Computed values

| crystal | symmetry | system | functional | remark | result |
|---|---|---|---|---|---|
| ordered Ga0.75Al0.25P | No. 215 | Ni interstitial defect (Ni_i), atomically ordered alloy | r²SCAN with HSE06 band edges | a lower state may be missing | highest stable charge 1 e; lowest stable charge 0.00 e |
| ordered GeSe0.75S0.25 | No. 2 | N at the S position (N_S), atomically ordered alloy | r²SCAN+rVV10 with HSE06 band edges | a further charge may be stable; this method missed its lab check | highest stable charge 0.00 e; lowest stable charge -1 e |
| ordered ZnSe0.25S0.75 | No. 215 | Li interstitial defect (Li_i), atomically ordered alloy | r²SCAN with HSE06 band edges | a lower state may be missing | highest stable charge 1 e; lowest stable charge 0.00 e |
| bixbyite indium(III) oxide | - | Mg at the In position (Mg_In), substitutional on Wyckoff letter d (multiplicity 24), surrounded by 6 oxygen atoms averaging 2.19 Å away | HSE06 | a charge may not be stable; a further charge may be stable; not checked against measurements | highest stable charge 1 e |
| cubic lanthana | No. 206 | Mg at the La position (Mg_La), substitutional site 8a, coordination number 6 with O ligands, mean bond length at the site 2.45 Å | DD-RSH-CAM | a further charge may be stable; this method missed its lab check | highest stable charge 2 e; lowest stable charge -1 e |
| BiSbTe3 | No. 10 | Zn at the Bi position (Zn_Bi), atomically ordered alloy | r²SCAN+rVV10 with HSE06 band edges | this method missed its lab check | highest stable charge 0.00 e; lowest stable charge -1 e |
| ordered Mg0.25Zn0.75Se | No. 215 | C interstitial defect (C_i), atomically ordered alloy | HSE06 | a lower state may be missing; this method missed its lab check | highest stable charge 2 e; lowest stable charge -1 e |
| monoclinic As2Se3 | P21/c | Li on As's site, on the 4e site with 3 Se neighbours at a mean 2.42 Å | r²SCAN+rVV10 with HSE06 band edges | a further charge may be stable | highest stable charge 2 e; lowest stable charge -2 e |